At the DFT-PBEsol level, the (110) surface of Y3Cu4Zn2 (space group C2/m) (3.9 Å film) shows a work function of 3.1 eV.
At the DFT-PBEsol level, the (001) surface of AgAl (space group Pmmn) (18.9 Å film) shows a work function of 4.2 eV.
At the DFT-r2SCAN level, a film with its surfaces parallel to the (001) planes of Au$_{2}$NiZn$_{2}$ (about 11 Å thick (on the ordered crystal's own axes), with Mg for the outermost Zn) shows a work function of 3.4 eV.
According to r2SCAN+D3(BJ), a sheet of Lu2SnCl2 (space group P-3m1) (1 layer) has a work function of 3.4 eV.